DFT results

## Rb8O2Cl3 [C2/m, monoclinic]
r²SCAN+rVV10 results
nearest-neighbour Rb–O distance: 2.63 Å
nearest-neighbour Rb–Cl distance: 3.14 Å